Simulation summary

At the r²SCAN level, an In atom (bonded to 6 O; 2.71 Å from the defect) at interstitial H (charge +1; as a hydroxyl; nearest metals In at 2.5 Å, In at 2.7 Å, In at 2.7 Å, Ga at 2.7 Å and Ga at 2.8 Å) in a-InGaZnO4 (remark: such values missed their lab check, which had only other elements; a learned potential made the glass) shows a ¹¹⁵In NMR quadrupolar coupling parameter C_Q of 103 MHz and a quadrupolar asymmetry parameter η_Q of 0.86.
According to HSE06 on r2SCAN geometries, an In atom (bonded to 6 O; 3.91 Å from the defect) at interstitial H (charge +1; as a hydroxyl; nearest metals Zn at 2.6 Å, Zn at 2.6 Å, In at 2.6 Å, Zn at 2.8 Å and Zn at 2.8 Å) in amorphous phase of In-Ga-Zn-O with 5:1:6 cation stoichiometry (remark: such values missed their lab check, which had only other elements; a learned potential made the glass; includes a lasting rearrangement of the glass) has a ¹¹⁵In NMR quadrupolar coupling parameter C_Q of -224 MHz.
According to r²SCAN, an In atom (bonded to 5 O at 2.04 to 2.20 Å) in amorphous oxide of In and Zn in the atomic ratio 1:5 (defect-free, quenched sample 2) (remark: such values missed their lab check, which had only other elements; a learned potential made the glass) has a ¹¹⁵In NMR quadrupolar coupling parameter C_Q of -104 MHz and a quadrupolar asymmetry parameter η_Q of 0.54.
According to HSE06 on r2SCAN geometries, an In atom (bonded to 5 O; to 4 O without the defect; 2.91 Å from the defect) at an O vacancy holding two H (charge +2; as one H on metal and a hydroxyl; the missing O was bonded to 3 In and 1 Zn; nearest metals Zn at 1.8 Å, In at 2.1 Å, In at 2.4 Å, In at 2.4 Å and Ga at 3.8 Å) in amorphous In-Ga-Zn oxide (In:Ga:Zn = 2:1:1) (remark: such values missed their lab check, which had only other elements; a learned potential made the glass) has a ¹¹⁵In NMR quadrupolar coupling parameter C_Q of 320 MHz.
At the HSE06 on r2SCAN geometries level, an In atom (bonded to 6 O; 2.87 Å from the defect) at interstitial H (charge -1; as a hydroxyl; nearest metals In at 2.9 Å, In at 2.9 Å, In at 2.9 Å, In at 3.0 Å and In at 3.0 Å) in a-In2O3 (remark: such values missed their lab check, which had only other elements; a learned potential made the glass; it may ionize in a larger cell; metals trap two of the electrons, and in HSE06 such forms are almost never as stable as charge +1; includes a lasting rearrangement of the glass) shows a ¹¹⁵In NMR quadrupolar coupling parameter C_Q of 221 MHz.
At the LAK on r2SCAN geometries level, an In atom (bonded to 6 O; 3.87 Å from the defect) at an O vacancy (charge 0; the missing O was bonded to 3 In; nearest metals In at 1.8 Å, In at 1.8 Å, In at 2.1 Å, Ga at 3.6 Å and Zn at 3.7 Å) in amorphous phase of In-Ga-Zn-O with 3:1:2 cation stoichiometry (remark: such values missed their lab check, which had only other elements; a learned potential made the glass; the sign means little, as η is near 1) shows a ¹¹⁵In NMR quadrupolar coupling parameter C_Q of -171 MHz.
According to LAK on r2SCAN geometries, an In atom (bonded to 6 O; 3.79 Å from the defect) at an O vacancy (charge 0; the missing O was bonded to 3 In and 1 Ga; nearest metals Ga at 1.4 Å, In at 1.8 Å, In at 2.3 Å, In at 2.9 Å and Ga at 3.7 Å) in amorphous phase of In-Ga-Zn-O with 3:2:1 cation stoichiometry (remark: such values missed their lab check, which had only other elements; a learned potential made the glass; the structure isn't a minimum in HSE06) has a ¹¹⁵In NMR quadrupolar coupling parameter C_Q of 97 MHz.
According to r²SCAN, an In atom (bonded to 5 O; to 6 O without the defect; 3.86 Å from the defect) at an O vacancy (charge 0; the missing O was bonded to 3 In and 1 Ga; nearest metals Ga at 1.6 Å, In at 1.8 Å, In at 2.4 Å, In at 2.7 Å and In at 3.4 Å) in amorphous In-Ga-Zn oxide (In:Ga:Zn = 3:1:1) (remark: such values missed their lab check, which had only other elements; a learned potential made the glass) has a ¹¹⁵In NMR quadrupolar coupling parameter C_Q of 257 MHz and a quadrupolar asymmetry parameter η_Q of 0.64.
According to HSE06 on r2SCAN geometries, an In atom (bonded to 5 O; 3.59 Å from the defect) at an O vacancy holding one H (charge +1; as H on metal; the missing O was bonded to 1 In, 1 Ga and 1 Zn; nearest metals Ga at 1.8 Å, Zn at 1.9 Å, In at 2.2 Å, In at 3.5 Å and Ga at 3.5 Å) in amorphous In-Ga-Zn oxide (In:Ga:Zn = 2:1:2) (remark: such values missed their lab check, which had only other elements; a learned potential made the glass) has a ¹¹⁵In NMR quadrupolar coupling parameter C_Q of -171 MHz.
According to HSE06 on r2SCAN geometries, an In atom (bonded to 6 O; to 5 O without the defect; 2.71 Å from the defect) at interstitial H (charge -1; as a hydroxyl; nearest metals In at 2.6 Å, In at 2.7 Å, In at 2.7 Å, Zn at 2.9 Å and Zn at 3.1 Å) in amorphous oxide of In and Zn in the atomic ratio 1:1 (remark: such values missed their lab check, which had only other elements; a learned potential made the glass; metals trap two of the electrons, and in HSE06 such forms are almost never as stable as charge +1; includes a lasting rearrangement of the glass) has a ¹¹⁵In NMR quadrupolar coupling parameter C_Q of 148 MHz.
At the HSE06 on r2SCAN geometries level, an In atom (bonded to 5 O at 2.04 to 2.26 Å) in amorphous phase of In-Ga-Zn-O with 4:2:3 cation stoichiometry (defect-free, quenched sample 1) (remark: such values missed their lab check, which had only other elements; a learned potential made the glass) shows a ¹¹⁵In NMR quadrupolar coupling parameter C_Q of -336 MHz.
At the r²SCAN level, an In atom (bonded to 5 O at 2.05 to 2.27 Å) in amorphous phase of In-Ga-Zn-O with 4:1:1 cation stoichiometry (defect-free, quenched sample 3) (remark: such values missed their lab check, which had only other elements; a learned potential made the glass) shows a ¹¹⁵In NMR quadrupolar coupling parameter C_Q of -117 MHz and a quadrupolar asymmetry parameter η_Q of 0.09.
At the LAK on r2SCAN geometries level, an In atom (bonded to 5 O; 2.07 Å from the defect) at an O vacancy (charge +2; the missing O was bonded to 1 In and 3 Zn; nearest metals In at 2.1 Å, Zn at 2.3 Å, Zn at 2.7 Å, Zn at 3.1 Å and Zn at 3.2 Å) in amorphous oxide of In and Zn in the atomic ratio 1:3 (remark: such values missed their lab check, which had only other elements; a learned potential made the glass; the sign means little, as η is near 1) shows a ¹¹⁵In NMR quadrupolar coupling parameter C_Q of -135 MHz.
At the LAK on r2SCAN geometries level, an In atom (bonded to 5 O at 2.11 to 2.18 Å) in amorphous In-Ga oxide (In:Ga = 3:1) (defect-free, quenched sample 2) (remark: such values missed their lab check, which had only other elements; a learned potential made the glass; the sign means little, as η is near 1) shows a ¹¹⁵In NMR quadrupolar coupling parameter C_Q of -182 MHz.
According to LAK on r2SCAN geometries, an In atom (bonded to 7 O at 2.16 to 2.42 Å) in amorphous phase of In-Ga-Zn-O with 10:1:1 cation stoichiometry (defect-free, quenched sample 2) (remark: such values missed their lab check, which had only other elements; a learned potential made the glass) has a ¹¹⁵In NMR quadrupolar coupling parameter C_Q of -131 MHz.